With r²SCAN, we obtain for Ba₂Au₆InSi (space group R3̄m, rhombohedral) a number of electrons in occupied 5p states per Ba atom of 6.0, an EF-referenced center of mass of the occupied Ba 5p partial DOS of -14.25 eV, a number of electrons in occupied 5d states per Au atom of 9.7, an EF-referenced center of mass of the occupied Au 5d partial DOS of -4.81 eV, a number of electrons in occupied 5s states per In atom of 1.4 and an EF-referenced center of mass of the occupied In 5s partial DOS of -6.47 eV. Calculations on ordered Hf₀.₅Zr₀.₅VAs (space group I4mm, tetragonal) with r²SCAN yield a mean Bader effective charge QB of Hf of 1.33 e, a mean Bader effective charge QB of Zr of 1.34 e, a mean Bader effective charge QB of V of 0.51 e and a mean Bader effective charge QB of As of -1.85 e.